crystal & method & remark & log₁₀ of the second-order rate constant (cm³ molecule⁻¹ s⁻¹) in the infinite-pressure limit at 100 °C & log₁₀ of the second-order rate constant (cm³ molecule⁻¹ s⁻¹) in the infinite-pressure limit at 200 °C & log₁₀ of the second-order rate constant (cm³ molecule⁻¹ s⁻¹) in the infinite-pressure limit at 300 °C & log₁₀ of the second-order rate constant (cm³ molecule⁻¹ s⁻¹) in the infinite-pressure limit at 400 °C \\
\hline
the gas-phase protolysis MoOClI3 + HI → MoOI4 + HCl & transition-state theory with Eckart tunneling on PBE0-D3(BJ)//ωB97X-D3(BJ) & the same calculation in ωB97M-V missed its lab check on rates; part of the path wasn't followed, so the barrier may be higher & -18.4 & -17.5 & -16.9 & -16.5 \\